Computed values

At the DFT-r2SCAN level, Ag6Cd3Sb4Se9S3 (R3) shows a volume of 28 Å³ per atom.